DFT results

Crystal & Space group & Case & Functional & Remark & Result \\
\hline
Pb8SeTe7 & C2/m & +1.6% uniaxial strain along [010], other dimensions held & PBE & doubtful & hole mass (harmonic mean over directions) 0.137 m_e \\
Au1 Cu1 In2 O4 & C2/m & [100] axis strained uniaxially by -2.4% & vdW-DF & doubtful & hole mass (harmonic mean over directions) 1.244 m_e \\
MgGe2ZrO5 & P3m1 & +0.75% biaxial strain in the (0001) plane & optB88-vdW & - & hole mass (harmonic mean over directions) 4.195 m_e \\
Bi2 S3 & - & ultrathin sheet, -2% in-plane biaxial strain & r²SCAN & - & hole mass (harmonic mean over directions) 0.537 m_e; energy relative to the unstrained cell 4.311 meV/atom; mean in-plane stress, positive in tension -0.998 N/m \\
Cr1 La2 O6 & I-42m & lattice parameters set to La2MoO6 values & PBEsol & doubtful & hole mass (harmonic mean over directions) 3.219 m_e \\
Hg1 Pb1 Se1 Te1 & R3m & - & PBE+D3(BJ) & doubtful: the gap is so narrow that the bands may be inverted & hole mass (harmonic mean over directions) 0.724 m_e \\
Ba2 Nb1 O6 Sc1 & P4/mmm & -3% biaxial strain parallel to (001) & PBEsol & doubtful & hole mass (harmonic mean over directions) 1.545 m_e \\
In2Sc3Al3N8 & Pm & - & PBEsol & - & hole mass (harmonic mean over directions) 0.656 m_e \\